At the PBEsol on r2SCAN geometries level, diffusion of interstitial Pd in tantalum metal in P4_2/mnm, No. 136 (remark: the same calculation in r2SCAN missed its lab check) shows a highest saddle-point energy relative to the substitutional solute of 4.49 eV.